Simulation summary

Within GGA-PBEsol, Sr3CaSe4 [Pm-3m] is found to have an a-axis lattice constant of 6.132 angstrom.